First-principles data

Calculations on a Si dangling bond (backed by two Si and one Ge, a centre of the Pb family) near the interface of SiO2/Si0.5Ge0.5(001) interface with the Si0.5Ge0.5 strained to Si (0.9 Å into the Si0.5Ge0.5 from interface 1, total charge -1, reaction: Si-H + H in a bond of the channel → bare Si + H2) with r²SCAN (remark: one path at one site in one model; the bonds that change differ from those named; the products have a lower arrangement; the same calculation in HSE06 missed its lab check) yield an energy of the final state relative to the neutral dangling bond alone, H2 in the gas and an electron at the conduction edge of Si0.5Ge0.5 of -0.11 eV.